Ni$_2$Co$_3$Ru$_2$ (11-20) (space group R3m), 5.1 Å thick; DFT (PBEsol); magnetic moment: 0.88 μB/atom
gallium selenide, neutral Se antisite on the Ga site in a sheet, simulation box of 36 atoms; r2SCAN meta-GGA (remark: doubtful); vacuum work function: 5.39 eV
Ni$_8$PtV$_2$ (space group C2/m); DFT (PBEsol); E$_f$: -0.22 eV/atom
ScGdSi (100) (space group I4/mmm), 8.3 Å thick; PBEsol+SOC; vacuum work function: 3.31 eV